Simulation summary

N2O on Cl/Rh(111) at an Cl precoverage of 6.0 atoms/nm², slab area 1.01 × 10⁻¹⁴ cm² per cell | rev-vdW-DF2 | closest N(ads)–Rh(surf) contact: 1.99 angstrom | internal N-N bond length of the adsorbate: 1.14 angstrom | nitrogen–oxygen bond length in the adsorbate: 1.19 angstrom